When CN (Pnnm) (+1% equibiaxial strain in (010)) is calculated with r2SCAN meta-GGA, the lowest zone-center optical phonon frequency (negative if imaginary) is 275.8 cm-1, the κl,avg (300 K) is 436.8 W m-1 K-1 and the directionally averaged lattice thermal conductivity at room temperature without isotope scattering is 446.2 W m-1 K-1.
When Nb2TiMo (Cmm2) (on the lattice of Nb2WMo) is calculated with HSE06 hybrid DFT, the theoretical energy band gap is 0.00 eV.